r2SCAN+rVV10 run on Y3SnSe2 (C2/c) finished: formation energy per atom = -1.7 eV atom⁻¹
r2SCAN+U run on InUF6 (Fm-3m) finished: mass density = 3.51 g/cm3
r²SCAN run on Fe3RhAl4 (P4/mmm) finished: mass density = 6.17 g/cm3
HSE06 run on CsDySnI6 (P312) (remark: 4f levels left out) finished: theoretical minimum direct band gap = 3.45 eV, theoretical band gap in the presence of spin-orbit coupling = 3.19 eV, theoretical smallest direct gap including spin–orbit coupling (SOC) = 3.19 eV